Computed values

Calculations on CdZn3Se4 (space group P-43m) with r2SCAN+rVV10 yield an elongation ratio of the Wulff shape of 1, a flatness of the minimum-surface-energy crystal shape of 1, a proportion of the equilibrium particle surface occupied by the dominant facet type of 96 %, a mean surface energy of the equilibrium morphology of 0.527 J/m², an energy of formation of a 5 nm nanocrystal of -0.687 eV per atom and a sphericity of the Wulff shape of 0.92.

With r²SCAN, we obtain for Nb5Si4 (space group P41212) an elongation ratio of the Wulff shape of 1.12, a flatness of the minimum-surface-energy crystal shape of 1, a proportion of the equilibrium particle surface occupied by the dominant facet type of 32.6 %, a mean surface energy of the equilibrium morphology of 1.93 J/m², an energy of formation of a 5 nm nanocrystal of -0.406 eV per atom and a sphericity of the Wulff shape of 0.95.